Simulation summary

formula	case	theory	remark	result
bare (110) face of molybdenum	reaction Ru(acac)2(CO)2 → C12H13O6Ru* + H* (by C-H scission; Ru(acac)2(CO)2 = bis(acetylacetonato)dicarbonylruthenium), surface cell area 1.54 nm²	r2SCAN+rVV10	-	C-H distance at the transition state (a bond that the reaction breaks) 1.52 Å; lower bound on the transition state's imaginary frequency 1095 cm-1
bare Cu(111)	reaction Co(iPr-amd)2 → C16H33CoN4* + H* (by C-H scission; Co(iPr-amd)2 = bis(N,N'-diisopropylacetamidinato)cobalt), 1.48 nm² cell	r2SCAN+rVV10	-	C-H distance at the transition state (a bond that the reaction breaks) 1.71 Å; lower bound on the transition state's imaginary frequency 737 cm-1; zero-point correction to the transition-state energy (relative to the separated reactants) -0.16 eV
Ru(0001) surface with a full monolayer of hydrogen adsorbed at fcc sites	reaction Hf(MeCp)2Me(OMe) → C14H19HfO* + H* (by C-H scission; Hf(MeCp)2Me(OMe) = methoxo(methyl)bis(methylcyclopentadienyl)hafnium), surface cell area 1.01 nm²	r2SCAN+rVV10	-	C-H distance at the transition state (a bond that the reaction breaks) 1.77 Å; lower bound on the transition state's imaginary frequency 429 cm-1; zero-point correction to the transition-state energy (relative to the separated reactants) -0.13 eV
amorphous-like RuO<sub>2</sub> layer on Ru(0001) with 3.8 surface OH per nm² (modelling Ru's native oxide)	reaction Mo(NMe2)4 → C8H23MoN4* + H* (by C-H scission; Mo(NMe2)4 = tetrakis(dimethylamido)molybdenum), surface cell area 1.57 nm²	r2SCAN+rVV10	one patch of a glass that a learned potential made	C-H distance at the transition state (a bond that the reaction breaks) 1.62 Å; lower bound on the transition state's imaginary frequency 452 cm-1